- fifth transition state in the aqueous cleavage of the Si-N bond of Si(NH2)3-NHSiH3 (a cluster model of silicon nitride) by acetic acid, 3 further explicit waters, etchant at 1 mol/L, associative path; at this point: H transfer: B3LYP-D4/C-PCM Si-N distance (bond to the leaving group) 2.015 Å, magnitude of the imaginary frequency 1001 cm-1
- TS1 (aqueous Si–N cleavage by HF2⁻, Si(OH)3-NHSi(CH3)3 cluster model of SiCN), 3 further explicit waters, etchant at 1 mol/L, associative path; at this point: Si-F forms: B3LYP-D4/C-PCM Si-N distance (bond to the leaving group) 1.817 Å, magnitude of the imaginary frequency 189 cm-1, Si-F distance (forming bond) 2.263 Å, angle between the forming bond and the bond to the leaving group 80 degrees
- third intermediate in the aqueous cleavage of the Si-N bond of Si(NHSiH3)(OH)2-NHSiH3 (a cluster model of silicon nitride) by water (helped by H3PO4), 3 further explicit waters, etchant at 1 mol/L, associative path; at this point: adduct: B3LYP-D4/C-PCM Si-N distance (bond to the leaving group) 1.999 Å
- fourth transition state in the aqueous cleavage of the Si-N bond of Si(OH)3-NH2 (a cluster model of silicon nitride) by OH⁻, 4 further explicit waters, etchant at 1 mol/L, associative path; at this point: Si-N breaks: B3LYP-D4/C-PCM Si-N distance (bond to the leaving group) 2.304 Å, magnitude of the imaginary frequency 136 cm-1